DFT-LDA run on Sn2TiZr2Se10 (space group No. 156), neutral Zr_Sn center (site 1 of 2), 45-atom cell, μi = μi(pure element) (remark: doubtful: it includes the strain energy of another functional's geometry) finished: formation enthalpy = -2.23 eV
hybrid DFT (HSE06) run on double perovskite FeCa2SbO6, neutral V_Ca center, 40-atom cell, μi = μi(pure element) (remark: not the ground state) finished: formation enthalpy = 10.04 eV
OFR2 run on SnGe4S4Se (space group No. 8), neutral V_S center (site 4 of 4), 30-atom cell, μi = μi(pure element) (remark: doubtful: it includes the strain energy of another functional's geometry) finished: formation enthalpy = 1.90 eV
hybrid DFT (HSE06) run on Y2Au3Al4Sn (space group P-4m2), neutral Al-on-Y antisite, 40-atom cell, from the pure elements (remark: doubtful: it includes the strain energy of another functional's geometry) finished: formation enthalpy = 3.67 eV
PET-OMat-S (machine-learned potential) run on Al4Ga3N7 (space group No. 12), neutral V_Al center (site 2 of 2), 42-atom cell, μi = μi(pure element) finished: formation enthalpy = 6.73 eV
MACE-MPA-0 (machine-learned potential) run on Ir2Lu2O7 (space group No. 227), neutral V_O center (next to 2 Ir), 44-atom cell, μi = μi(pure element) finished: formation enthalpy = 2.72 eV
DFT (PBEsol) run on MoW2Ge2Si4 (space group No. 107), neutral W_Mo center, 36-atom cell, μi = μi(pure element) finished: formation enthalpy = 0.54 eV
DFT (PBEsol) run on FeRuMg2O6 (space group No. 146), neutral V_Mg center (site 1 of 2), 40-atom cell, μi = μi(pure element) (remark: doubtful) finished: formation enthalpy = 5.58 eV
mBEEF run on Ti2HfC3 (space group No. 139), neutral V_C center (next to 4 Hf and 2 Ti), 30-atom cell, μi = μi(pure element) (remark: doubtful: it includes the strain energy of another functional's geometry) finished: formation enthalpy = 0.93 eV
DFT (r2SCAN) run on AlGa2InP4 (space group No. 38), neutral Al_In center (site 1 of 2), 32-atom cell, μi = μi(pure element) finished: formation enthalpy = -0.84 eV
PET-MAD-S 1.6 (machine-learned potential) run on PtZn3 (space group C2/m), neutral Zn vacancy (site 1 of 3), 32-atom cell, Pt-rich finished: formation enthalpy = 0.10 eV
DFT (r2SCAN) run on MnIrBa2O6 (space group No. 225), neutral V_Mn center, 40-atom cell, μi = μi(pure element) (remark: doubtful) finished: formation enthalpy = 4.74 eV
DFT (PBEsol) run on Zn6W (space group No. 225), neutral Zn_W center, 28-atom simulation cell, Zn-rich chemical potentials finished: formation enthalpy = 1.28 eV
DFT (r2SCAN) run on CrZnPO5 (space group No. 2), neutral V_Zn center, 32-atom cell, μi = μi(pure element) (remark: doubtful) finished: formation enthalpy = 3.28 eV
hybrid DFT (HSE06) run on CuBa2Ge3 (space group No. 69), neutral Cu_Ge center (site 1 of 2), 24-atom cell, μi = μi(pure element) (remark: doubtful: it includes the strain energy of another functional's geometry) finished: formation enthalpy = 1.65 eV
hybrid DFT (HSE06) run on Sc3As2Te (space group No. 139), neutral Sc_i center, 30-atom cell, μi = μi(pure element) (remark: doubtful: it includes the strain energy of another functional's geometry) finished: formation enthalpy = 3.86 eV
DFT-LDA run on In2TiO5 (indium titanate) (space group No. 63), neutral V_O center (4-fold site), 32-atom cell, μi = μi(pure element) (remark: doubtful: it includes the strain energy of another functional's geometry) finished: formation enthalpy = 4.31 eV
MACE-MPA-0 (machine-learned potential) run on HfV8Mo3 (space group P3m1), neutral Mo vacancy (next to 4 Mo and 12 V), 36-atom cell, from the pure elements finished: formation enthalpy = 4.24 eV
DFT-LDA run on AlZnCuCa (space group No. 160), neutral V_Zn center, 32-atom cell, μi = μi(pure element) (remark: doubtful: it includes the strain energy of another functional's geometry) finished: formation enthalpy = 1.10 eV
r2SCAN+rVV10 run on V2NiF12 (space group No. 2), neutral v_V center, 45-atom cell, μi = μi(pure element) (remark: doubtful: the run may have ended in a false, metastable or unconverged electronic or spin state) finished: formation enthalpy = 19.19 eV
DFT (r2SCAN) run on Ga2In4As5Sb (space group No. 1), neutral V_Ga center (site 2 of 2), 24-atom cell, μi = μi(pure element) (remark: doubtful) finished: formation enthalpy = 2.54 eV
DFT (PBEsol) run on V2OF4 (space group No. 2), neutral v_O center, 28-atom cell, μi = μi(pure element) (remark: doubtful: it relaxed to a cell whose proportions differ from the given one's by over 8%) finished: formation enthalpy = 5.58 eV
DFT (r2SCAN) run on Zn5HgS4Te2 (space group No. 146), neutral V_Zn center (site 1 of 3), 24-atom cell, μi = μi(pure element) finished: formation enthalpy = 3.14 eV
DFT (PBEsol) run on Cu10ZrSc (space group No. 47), neutral V_Cu center (site 1 of 5), 24-atom cell, μi = μi(pure element) finished: formation enthalpy = 1.12 eV
r2SCAN+rVV10+SOC run on PbPdTh (space group No. 216), neutral V_Th center, 24-atom cell, μi = μi(pure element) (remark: doubtful) finished: formation enthalpy = 4.77 eV
DFT (PBEsol) run on ZrCuScSe4 (space group No. 74), neutral V_Se center (next to 1 Cu, 2 Sc and 1 Zr), 28-atom cell, μi = μi(pure element) (remark: doubtful) finished: formation enthalpy = 3.16 eV
BEEF-vdW run on Pd9HfMg2 (space group No. 123), neutral V_Pd center (site 2 of 4), 48-atom cell, μi = μi(pure element) (remark: doubtful: it includes the strain energy of another functional's geometry) finished: formation enthalpy = 1.07 eV
DFT-LDA run on Ti5In2Sn (space group I4/mmm), neutral Sn vacancy, 40-atom cell, from the pure elements (remark: doubtful: it includes the strain energy of another functional's geometry) finished: formation enthalpy = 4.67 eV
r2SCAN+rVV10 run on Sn6Ag12Au (space group No. 148), neutral O_i center, 38-atom cell, μi = μi(pure element) (remark: doubtful: it includes the strain energy of another functional's geometry) finished: formation enthalpy = 0.26 eV
optPBE-vdW run on Pt3Ni5 (space group Cmmm), neutral Pt vacancy (next to 10 Ni and 2 Pt), 32-atom cell, Pt-rich (remark: doubtful: it includes the strain energy of another functional's geometry) finished: formation enthalpy = 1.37 eV
rVV10 run on Mo4S7Te (space group No. 8), neutral V_S center (site 6 of 7), 24-atom cell, μi = μi(pure element) finished: formation enthalpy = 2.90 eV
vdW-DF3-opt2 run on Ga6NAs4Sb (space group Cm), neutral H interstitial, 36-atom cell, from the pure elements (remark: doubtful: it includes the strain energy of another functional's geometry) finished: formation enthalpy = -0.26 eV